c-indium sesquioxide, Mo–O complex (Mo(In)–Oᵢ), charge 0, spin 1/2, on the In site with 6 O at a mean 2.19 Å, about C1 symmetry, nucleus: In with 6 O at 2.13 to 2.31 Å, 3.31 Å from the atom with the most spin by PBEsol on HSE06 geometries => quadrupole coupling eQVzz/h of ¹¹⁵In 181 MHz, net spin on the atom (in its Voronoi cell) 0.010 electrons